With r²SCAN+rVV10, we obtain for a free-standing Hf0.5Zr0.5O2 slab (parent phase: polar orthorhombic Pca21, orientation: (101), cation layers: 8) (polar axis c, Hf and Zr in alternate planes, in-plane lattice relaxed, with areas as cut, bare, faces named by its polarization as cut) (remark: not checked against measurements; the film left that phase as it relaxed, and what it became depends on the search) an average net cation charge from Bader analysis in cation layer 7, counted from the face with positive bound charge of 2.66 e and an average net cation charge from Bader analysis in cation layer 8, counted from the face with positive bound charge of 2.58 e.
With r²SCAN+rVV10, we obtain for a free-standing ZrO2 slab (parent phase: polar orthorhombic Pca21, orientation: (011), cation layers: 8) (polar axis c, with 2 × (O replaced by 2 F) on each face per 38 Å² cell) (remark: not checked against measurements; it may have no barrier to the lower form; only metastable) an average net cation charge from Bader analysis in cation layer 7, counted from the face with positive bound charge of 2.70 e and an average net cation charge from Bader analysis in cation layer 8, counted from the face with positive bound charge of 2.72 e.